Calculated properties

| Compound | Space group | Case | Theory | V/N [Å³/atom] |
|---|---|---|---|---|
| tetragonal Ni-Al compound NiAl$_{7}$ | No. 139 | +3.6% equibiaxial strain in (001) | PET-OMAD-S (machine-learned potential) | 15.5 |
| Hf2CSi | Pmmn | at 3 GPa | DFT-PBE | 15.5 |
| tetragonal copper zinc oxide (CuZn$_{4}$O$_{5}$) | No. 119 | - | DFT-PBEsol | 11.7 |
| ordered Cd0.5Zn0.5TiO3 | R3, No. 146 | +1% biaxial strain parallel to (0001) | DFT-PBEsol | 11.1 |